Computed values

Task: estimate the r2SCAN result for hydrogen interstitial near the heterointerface of an amorphous Al2O3 film on amorphous InGa3Zn2O8 (1.9 Å into the amorphous Al2O3 from interface 1, bonded to 1 O at charge +1, bonded to 1 Ga at charge -1, Fermi level at the VBM of amorphous InGa3Zn2O8, against H2 molecules) (remark: one site in one model; its depth differs with its charge; not checked against measurements).
Answer: E_f (q = -1) 3.17 eV

Q: What does r²SCAN+rVV10//rev-vdW-DF2 give for OH adlayer on the Al/Ni-terminated NiAl(110) surface (0.94 nm² cell) (remark: not checked against measurements; the surface itself rearranges; lies above a mixture of thinner and denser layers in rev-vdW-DF2)?
A: The ΔE_f per adsorbate at 10.7 nm^-2 vs. H2O(g) and H2(g), mean is -0.94 eV.

Task: estimate the transition-state theory on optB88-vdW//r²SCAN+rVV10 result for the reaction O-H* + Hf(MeCp)2Me(OMe) → O-Hf(MeCp)2(OMe)* + CH4 (Hf(MeCp)2Me(OMe) = methoxo(methyl)bis(methylcyclopentadienyl)hafnium) on amorphous Al2O3 with 7.2 OH per nm² (2.22 nm² cell, gas at 10 Pa) (remark: r2SCAN+rVV10 missed its lab check on sticking probabilities; one patch of a glass that a learned potential made; the slab has a lower form).
Answer: base-10 logarithm of the reverse rate coefficient in s⁻¹ at 250 °C -10.0 and log10 γ (γ = reaction probability per collision) at 250 °C -1.3

Task: estimate the rev-vdW-DF2 result for CH3OH* → CH3* + OH* on CO/Rh(111) (CO precoverage = 6.0 nm⁻²) (1.01 nm² cell) (remark: this method missed its lab check on clean surfaces' barriers).
Answer: E_TS − E_IS, with the adsorbed reactant as initial state 1.65 eV, reverse reaction barrier with respect to separately adsorbed products 1.44 eV, transition-state energy referenced to the vapour-phase reactant 0.56 eV and ΔE_TS relative to the clean surface (gas-phase reference for both) -0.61 eV

Q: What does ωB97M-V//ωB97X-D3(BJ) give for gaseous SeCl⁺ (triplet, cation of: selenium monochloride) (remark: the singlet is spin-contaminated, so the true gap is probably about twice this)?
A: The singlet energy relative to the triplet (without ZPE) is 0.32 eV.

Task: estimate the PBEsol (partly with r²SCAN force constants) + T-matrix and Boltzmann transport result for an oxygen substitutional on nitrogen in gallium nitride (GaN) (charge +1, no free-carrier scattering, 1e20 defects/cm³) (remark: the same calculation in r2SCAN missed its lab check on dopants that give free carriers; the defect's scattering is probably a little low).
Answer: average phonon-defect scattering rate at 1 THz due to force-constant changes only 0.0051 ns⁻¹, average phonon-defect scattering rate at 1.5 THz due to force-constant changes only 0.030 ns⁻¹, average phonon-defect scattering rate at 2 THz due to force-constant changes only 0.11 ns⁻¹, average phonon-defect scattering rate at 3 THz due to force-constant changes only 1.0 ns⁻¹, average phonon-defect scattering rate at 4 THz due to force-constant changes only 12 ns⁻¹ and average phonon-defect scattering rate at 6 THz due to force-constant changes only 16 ns⁻¹

Q: What does ωB97M-V//ωB97X-D3(BJ) give for the gas-phase dissociative electron attachment e⁻ + MoCl(OMe) → MoCl + OCH3⁻ (remark: not checked against measurements)?
A: The thermochemical onset at 0 K is 2.04 eV.

Task: estimate the PBEsol on rescaled r²SCAN geometries result for a free-standing (111) nanofilm (thickness 0.51 nm) of cobalt silicide (CoSi) (P213) (8 atomic layers, unlike faces with the top one Co-terminated and cut 0.71 Å above the next Si layer, 300 K, current along [10-1]) (remark: not checked against measurements; a lower magnetic state may have been missed; functionals differ widely on its moments).
Answer: Sharvin conductance per unit width 2.71 G₀/nm, area-specific ballistic conductance G_bal/A 0.414 ×10¹⁵ S/m², bulk-normalized ballistic conductance per area 5.45, fraction of bulk conductivity at the same constant scattering time 3.87 and ratio of majority-spin to total ballistic conductance 44 %

Task: estimate the ωB97M-V//ωB97X-D3(BJ) result for the gas-phase dissociative electron attachment e⁻ + Ga(SMe)3 → Ga(SMe)2 + SMe⁻ (remark: not checked against measurements).
Answer: thermochemical onset at 0 K 1.54 eV

Q: What does binary-encounter-Bethe (BEB) theory on Hartree-Fock orbitals with an ωB97M-V threshold give for gaseous Co(allyl) (name: (allyl)cobalt) (remark: not checked against measurements; its ionization threshold is unsure; Hartree-Fock's electronic state may differ from DFT's)?
A: The k_iz (Maxwellian, T_e = 2 eV) is 9.1e-16 m³/s, the k_iz (Maxwellian, T_e = 3 eV) is 4.5e-15 m³/s, the k_iz (Maxwellian, T_e = 5 eV) is 2.1e-14 m³/s and the k_iz (Maxwellian, T_e = 10 eV) is 8.7e-14 m³/s.

Q: What does PBEsol on HSE06 geometries give for a nitrogen–vacancy defect pair (N_O–V_O) in cassiterite (SnO2) (charge +2, spin 1/2, about C2v symmetry, nucleus: O with 3 Sn at 1.96 to 2.06 Å, 3.32 Å from the atom with the most spin, mean of 2 alike)?
A: The ¹⁷O isotropic hyperfine coupling constant is 0.72 MHz, the electron–nuclear dipolar coupling constant T for ¹⁷O (A∥ = A_iso + 2T) is 0.07 MHz, the e²qQ/h for ¹⁷O is 6.32 MHz and the N↑ − N↓ in the atom's Voronoi cell is -0.002 electrons.

Q: What does r²SCAN+rVV10 give for La/Sc co-substituted Sr3Ti2O7 (Ruddlesden-Popper phase, 1 La replacing Sr and 1 Sc replacing Ti in 2 f.u.) (lowest arrangement found, stress-free, space group P1) (remark: not checked against measurements)?
A: The mean bond distance around Sc is 2.057 angstrom, the d_min of Sc bonds is 2.023 angstrom, the ECoN(Sc) is 5.9, the maximum scandium offset with respect to its site in the ideal structure is 0.09 angstrom and the maximum oxygen offset with respect to its site in the ideal structure is 0.30 angstrom.

Task: estimate the HSE06 result for a carbon substitutional on oxygen in monoclinic HfO2 (P21/c) (on the O site with 3 Hf neighbours at a mean 2.08 Å, net spin 0 μB at charge +4 and 1 μB at charge +3, in a metastable form at charge +3) (remark: it has rearranged away from the named sites; the host also self-traps holes; such values missed their lab check).
Answer: luminescence band width at 0 K for capture of a hole by the defect with charge +3 0.63 eV

Task: estimate the harmonic transition-state theory on r²SCAN+rVV10//rev-vdW-DF2 result for *Al(N(CH3)2)2(Me-amd) → *Al(N(CH3)2)2 + *Me-amd over IrAl(110) (Al/Ir-terminated) (Me-amd: N,N'-dimethylacetamidinate) (remark: the same calculation in rev-vdW-DF2 missed its lab check on barriers).
Answer: base-10 logarithm of the forward reaction rate constant in s⁻¹ at 200 °C 8.7, base-10 logarithm of the forward reaction rate constant in s⁻¹ at 300 °C 9.5, base-10 logarithm of the forward reaction rate constant in s⁻¹ at 400 °C 10.1, log10 of the reverse rate constant in s⁻¹ at 300 °C, per site at unit coverages 4.6 and log10 γ at 300 °C, γ = reaction probability per gas-surface collision 0.0

Task: estimate the BEEF-vdW on rescaled rev-vdW-DF2 geometries result for arsenic substituted for one silicon atom 1.4 Å beneath the silicon-terminated (011) surface of RhSi with the MnP-type structure (axes b < a < c) (remark: the same calculation in rev-vdW-DF2 missed its lab check on pure metals).
Answer: substitutional impurity formation energy (μ_As set by gaseous AsH3 minus 3/2 H2, μ_Si by bulk solid Si) -0.13 eV and E_seg (vs. equivalent site 4.2 Å deep, negative when this site is preferred) -0.17 eV

Task: estimate the r²SCAN ΔSCF result for an O atom (neighbours Ga at 1.83 Å (which has 4 O), Ga at 2.02 Å (5 O), In at 2.29 Å (5 O), In at 2.49 Å (5 O); 2.78 Å from the defect) at an O vacancy holding two H (charge 0; as two H on metals; the missing O was bonded to 3 In; nearest metals In at 2.1 Å, In at 2.1 Å, In at 2.1 Å, Ga at 3.2 Å and Zn at 3.7 Å) in amorphous In-Ga-Zn-O (In:Ga:Zn = 1:2:1) (remark: not checked against measurements; a learned potential made the glass).
Answer: XPS chemical shift ΔE_b of the O 1s level relative to its mean in the defect-free film -0.03 eV

Q: What does HSE06 on r²SCAN geometries give for an O atom (bonded to 3 In and 1 Ga; 3.30 Å from the defect) at interstitial H (charge +1; as a hydroxyl; nearest metals Ga at 2.3 Å, Ga at 2.3 Å, Ga at 2.5 Å, Ga at 2.9 Å and In at 3.2 Å) in non-crystalline In-Ga oxide of metal composition In:Ga = 1:1 (remark: such values missed their lab check; a learned potential made the glass)?
A: The ¹⁷O QCC (C_Q) is -3.80 MHz.

Q: What does ωB97M(2) with measured sublimation enthalpies give for the reaction 4 MoOCl3(g) + 4 CO(g) → Mo(s) + 3 MoCl4(g) + 4 CO2(g) (remark: the same calculation in ωB97M-V missed its lab check)?
A: The ΔH_298K for the reaction is -1.91 eV.

Q: What does transition-state theory on optB88-vdW//r²SCAN+rVV10 give for the reaction Mo(NtBu)2(NMe2)2 → Mo(NtBu)2(NMe2)* + NMe2* (Mo(NtBu)2(NMe2)2 = bis(tert-butylimido)bis(dimethylamido)molybdenum) on amorphous WO3 with 4.1 × 10¹⁴ OH/cm² (model of W native oxide) (1.46 nm² cell, gas at 10 Pa) (remark: r2SCAN+rVV10 missed its lab check on sticking probabilities; a lower path may exist; one patch of a glass that a learned potential made; with estimated vibrations)?
A: The common logarithm of the forward reaction rate coefficient (per second, from the adsorbed state) at 250 °C is 8.6.

Task: estimate the transition-state theory on r²SCAN+rVV10 (no better than guessing on published processes) result for the initial uptake of Hf(NO3)4 with no inhibitor on pristine Cu(111) compared to a-SiO2 with a surface OH density of 4.1 per nm² (precursor at 10 Pa) (remark: this method missed its lab check on sticking probabilities; first steps on ideal surfaces, not a film's selectivity; one patch of a glass that a learned potential made; the limits are for a further step that takes 1 s or no time; the slab has a lower form; this approach missed its lab check on selectivity; uptake on Cu(111) may be too high).
Answer: lower bound on the base-10 logarithm of the uptake rate on Cu(111) relative to SiO2 at 150 °C 0.0 and upper bound on log10 of the uptake-rate ratio, Cu(111) to SiO2, at 150 °C 1.8

Task: estimate the LAK ΔSCF on r²SCAN geometries result for an O atom (neighbours Ga at 1.81 Å (which has 4 O), Ga at 1.85 Å (4 O), Ga at 1.97 Å (5 O)) in non-crystalline In-Ga oxide of metal composition In:Ga = 1:5 (defect-free, quenched sample 1) (remark: not checked against measurements; a learned potential made the glass).
Answer: XPS chemical shift ΔE_b of the O 1s level relative to its mean in the defect-free film 0.32 eV

Q: What does r²SCAN+rVV10//rev-vdW-DF2 give for the reaction Ta((CH3)3CN)(N(CH3)2)* → Ta(N(CH3)2)* + (CH3)3CN* on Al-terminated Al3Ta(110) (remark: this method puts whole depositions too far uphill)?
A: The reaction energy E_rxn, non-interacting separate adsorbates is 1.07 eV.

Q: What does r2SCAN give for an O atom (bonded to 1 In, 1 Ga and 2 Zn; 2.98 Å from the defect) at interstitial H (charge +1; as a hydroxyl; nearest metals Ga at 2.4 Å, Zn at 2.5 Å, Zn at 2.7 Å, Zn at 2.8 Å and Ga at 2.9 Å) in amorphous InGaZnO4 (a-InGaZnO4) (remark: such values missed their lab check; a learned potential made the glass; includes a lasting rearrangement of the glass)?
A: The ¹⁷O QCC (C_Q) is -2.79 MHz and the quadrupolar asymmetry parameter η_Q is 0.62.

Q: What does r²SCAN-D4//ωB97X-D3(BJ) give for the gas-phase dissociative ionization e⁻ + SeMe(SiH3) → Se(SiH3)⁺ + CH3 + 2 e⁻ (remark: not checked against measurements)?
A: The thermochemical onset at 0 K is 11.57 eV.

Q: What does PBEsol give for h-BN-like GaN with 33.3% Y substitution on the cation sublattice, layers constrained to be planar (clamped to the wurtzite phase's (0001) plane at +2% biaxial strain, one quasi-random Ga32Y16N48 cell) (remark: not checked against measurements)?
A: The lattice parameter a is 3.465 angstrom and the unit-cell parameter c is 4.930 angstrom.

Q: What does a collision-limit estimate on ωB97M-V//PBE0-D3(BJ) give for the gas-phase reaction BCl(NMe2)2 → B(NMe2)2 + Cl (remark: not checked against measurements)?
A: The log10(k∞,max/s⁻¹) at 200 °C is -39.7, the log10(k∞,max/s⁻¹) at 300 °C is -29.7 and the log10(k∞,max/s⁻¹) at 400 °C is -22.7.

Task: estimate the PBEsol result for a 3-atom Cu cluster on bare WC(0001), ending in W (lowest form found, unreacted with the surface) (remark: the same calculation in r2SCAN+rVV10 missed its lab check).
Answer: cluster binding energy per atom vs. separated adatoms on the surface (positive = bound) 0.18 eV, energy to remove one atom from the cluster as an isolated adatom 0.44 eV, ΔE per atom relative to bulk metal 0.15 eV and mean adsorption energy per atom relative to free atoms (positive = exothermic) 3.92 eV

Task: estimate the transition-state theory on optB88-vdW//r²SCAN+rVV10 result for bis(2,4-dimethylpentadienyl)ruthenium adsorbed on clean Ru(0001) surface (1.01 nm² cell) (remark: not checked against measurements; crowded by its periodic images; the adsorbed molecule has a nearly broken bond).
Answer: activation energy for molecular desorption from the Arrhenius equation at 250 °C 2.92 eV, log10(k_des/s⁻¹) for molecular desorption at 150 °C -15.1, log10(k_des/s⁻¹) for molecular desorption at 250 °C -8.5, log10(k_des/s⁻¹) for molecular desorption at 350 °C -4.0 and log10(k_des/s⁻¹) for molecular desorption at 450 °C -0.8

Q: What does r²SCAN-D4//PBE0-D3(BJ) give for the gas-phase reaction GaCl2(OiPr) → GaHCl2 + Me2CO (remark: not checked against measurements)?
A: The ΔH‡ (298 K), one step is 102.4 kJ mol⁻¹.

Q: What does LDA give for a stack of α-In2Se3-type In2S3 (fourfold side down), α-In2Se3-type In2S3 (fourfold side down) and α-In2Se3-type In2S3 (fourfold side up) (bottom to top) in AbBcA BaAcB AcBbA stacking (sites lettered from the bottom, anions in capitals) (remark: not checked against measurements)?
A: The lattice constant a (taken from the isolated layer and kept fixed) is 3.824 angstrom.

Task: estimate the LDA result for rutile TiO2 with 4 Te for Ti in 8 formula units (one quasi-random cell, stress-free, space group P1, the ideal rutile cell's axes a ≤ b) (remark: the same calculation in r2SCAN+rVV10 missed its lab check; functionals give different forms of the rutile cell; the cell is polar, so this may be a frozen ferroelectric's response; undoped rutile TiO2 comes out much too soft).
Answer: soft-mode frequency ω_s in the a direction 207 cm^-1, soft-mode frequency ω_s in the b direction 248 cm^-1, soft-mode frequency ω_s in the c direction 153 cm^-1, soft-mode fraction of the ionic dielectric tensor component ε_ion,aa 0.16, relative contribution of the soft mode to the lattice dielectric constant along b 0.14 and relative weight of the soft mode in the phonon part of the permittivity (E ∥ c) 0.13

Q: What does PBEsol + transition-state theory with r²SCAN vibrations give for intermetallic PtAl2 (Fm-3m) (0.2 at.% excess Pt) (remark: the same calculation in r2SCAN missed its lab check on diffusion in compounds; a lower path may exist)?
A: The diffusion activation energy Q of Pt for net transport, not tracer diffusion, at 300 °C is 2.52 eV, the log10 D_Pt (cm²/s) at 100 °C, net transport, not tracer is -37.2, the log10 D_Pt (cm²/s) at 300 °C, net transport, not tracer is -25.3 and the log10 D_Pt (cm²/s) at 400 °C, net transport, not tracer is -22.0.